First-principles data

At the r²SCAN + Kubo-Greenwood on PBEsol geometries level, antisite mixing between the sublattices of NiAl₃ (Pnma, orthorhombic) (long-range order parameter 0.00, where 1 is ordered and 0 random, atoms at rest, averaged over directions) (remark: not checked against measurements; the lattice partly rebuilt itself on relaxing; a cell changed shape, which a film might not allow) shows a ρ_0 of 86.7 μΩ cm. According to PBEsol + Kubo-Greenwood, randomly distributed H interstitials in rhodium aluminide (Pm-3m, cubic) (2.8 per 100 lattice sites, atoms at rest, averaged over directions) (remark: not checked against measurements) has a ρ_0 of 14.7 μΩ cm and a residual resistivity per unit defect concentration of 5.2 μΩ cm per % of sites. At the r²SCAN + Kubo-Greenwood on PBEsol geometries level, amorphous ScAl (melt-quenched, atoms at rest) (remark: this method missed its lab check on glasses; not fully relaxed; a learned potential made the glass) shows a ρ_res of 183 μΩ cm. At the LDA + Kubo-Greenwood on PBEsol geometries level, random vacancies on the Cu sublattice of AlCu (C2/m, monoclinic) (6.0 per 100 lattice sites, or 12% of the Cu sites, atoms at rest, averaged over directions) (remark: not checked against measurements; over 15% unsure, as the sampled cells differ) shows a ρ_0 of 13.6 μΩ cm and a residual resistivity per unit defect concentration of 2.3 μΩ cm per % of sites. According to r²SCAN + Kubo-Greenwood on PBEsol geometries, randomly placed interstitial C atoms in NiAl (Pm-3m) (2.8 per 100 lattice sites, begun on the site that a learned potential chose, atoms at rest, averaged over directions) (remark: not checked against measurements; the interstitials may not be on their most stable site; another site could change it twofold or more; many interstitials left their starting site) has a ρ_0 of 39.1 μΩ cm and a residual resistivity per unit defect concentration of 14 μΩ cm per % of sites. According to PBEsol + Kubo-Greenwood, randomly distributed substitutional Ti on Al sites in titanium aluminide (P4/mmm, tetragonal) (2.9 per 100 lattice sites, or 6% of the Al sites, atoms at rest, averaged over directions) (remark: not checked against measurements) has a ρ_0 of 57.4 μΩ cm and a residual resistivity per unit defect concentration of 20 μΩ cm per % of sites. According to PBEsol + Kubo-Greenwood, random vacancies on the Al sublattice of niobium trialuminide (I4/mmm, tetragonal) (D022 structure, 6.2 per 100 lattice sites, or 8% of the Al sites, atoms at rest, averaged over directions) (remark: not checked against measurements; unreliable and perhaps mostly an artifact, as the method gives even the perfect crystal a sizable resistivity; the host has few or slow carriers, so it may be off severalfold) has a ρ_0 of 155 μΩ cm and a residual resistivity per unit defect concentration of 25 μΩ cm per % of sites. At the PBEsol + Kubo-Greenwood level, randomly distributed O interstitials in nickel monosilicide (Pnma, orthorhombic) (6.2 per 100 lattice sites, atoms at rest, averaged over directions) (remark: not checked against measurements; a cell changed shape, which a film might not allow; not fully relaxed) shows a ρ_0 of 114 μΩ cm and a residual resistivity per unit defect concentration of 18 μΩ cm per % of sites. According to LDA + Kubo-Greenwood on PBEsol geometries, randomly placed Nb vacancies in NbSi2 (P6222) (5.8 per 100 lattice sites, or 17% of the Nb sites, atoms at rest, averaged over directions) (remark: not checked against measurements) has a ρ_0 of 205 μΩ cm and a residual resistivity per unit defect concentration of 35 μΩ cm per % of sites. At the PBEsol + Kubo-Greenwood level, randomly placed Si atoms on Cu sites in Cu (Fm-3m) (5.8 per 100 lattice sites, atoms at rest, averaged over directions) (remark: not checked against measurements) shows a ρ_0 of 14.6 μΩ cm and a residual resistivity per unit defect concentration of 2.5 μΩ cm per % of sites. According to r²SCAN + Kubo-Greenwood on PBEsol geometries, randomly distributed H interstitials in ruthenium aluminide (Pm-3m, cubic) (6.1 per 100 lattice sites, atoms at rest, averaged over directions) (remark: not checked against measurements) has a ρ_0 of 4.4 μΩ cm and a residual resistivity per unit defect concentration of 0.72 μΩ cm per % of sites. At the r²SCAN + Kubo-Greenwood on PBEsol geometries level, randomly distributed substitutional C on N sites in titanium mononitride (Fm-3m, cubic) (2.9 per 100 lattice sites, or 6% of the N sites, atoms at rest, averaged over directions) (remark: not checked against measurements) shows a ρ_0 of 2.4 μΩ cm and a residual resistivity per unit defect concentration of 0.83 μΩ cm per % of sites. At the r²SCAN + Kubo-Greenwood on PBEsol geometries level, randomly distributed substitutional B on Si sites in nickel disilicide (Fm-3m, cubic) (12.1 per 100 lattice sites, or 18% of the Si sites, atoms at rest, averaged over directions) (remark: not checked against measurements; over 15% unsure, as the sampled cells differ; the extrapolation to zero broadening is over 20% unsure) shows a ρ_0 of 43.0 μΩ cm and a residual resistivity per unit defect concentration of 3.6 μΩ cm per % of sites. At the r²SCAN + Kubo-Greenwood on PBEsol geometries level, randomly distributed substitutional P on Rh sites in metallic rhodium (Fm-3m, cubic) (12.0 per 100 lattice sites, atoms at rest, averaged over directions) (remark: not checked against measurements; many defects may have changed form on relaxing) shows a ρ_0 of 54.8 μΩ cm and a residual resistivity per unit defect concentration of 4.6 μΩ cm per % of sites. At the PBEsol + Kubo-Greenwood level, Rh₈₀B₂₀ in the amorphous state (melt-quenched, atoms at rest) (remark: the same calculation in r2SCAN missed its lab check on glasses; a learned potential made the glass) shows a ρ_res of 76.4 μΩ cm. At the PBEsol + Kubo-Greenwood level, randomly distributed substitutional Si on Ti sites in titanium (P6₃/mmc, hexagonal) (12.0 per 100 lattice sites, atoms at rest, averaged over directions) (remark: not checked against measurements) shows a ρ_0 of 148 μΩ cm and a residual resistivity per unit defect concentration of 12 μΩ cm per % of sites.